Simulation summary

- SrSb4O11 (P6_322): r2SCAN bulk modulus 166 GPa
- Bi2Ca3Te6 (R-3m): r²SCAN+rVV10 bulk modulus 34 GPa
- GaNaTe2 (I-42d): r2SCAN bulk modulus 24 GPa
- Cu6TaNbSe8 (F-43m): r2SCAN bulk modulus 38 GPa
- LaSiBO5 (P3_1): r2SCAN bulk modulus 149 GPa
- Sn2Ni3Mg2 (R3m): PBEsol bulk modulus 106 GPa
- V2ZnO4 (I4_1/a): r²SCAN+U bulk modulus 188 GPa
- AgCo4Sc5 (P4/mmm): r2SCAN bulk modulus 95 GPa
- Ga2Hg5Te8 (I-4m2): r²SCAN+rVV10 bulk modulus 37 GPa
- HgLa2C2 (I4/mmm): PBEsol bulk modulus 85 GPa
- FeCoB2 (Pmc21): r2SCAN bulk modulus 278 GPa
- CuGd3O6 (Ia-3): r²SCAN+U bulk modulus 126 GPa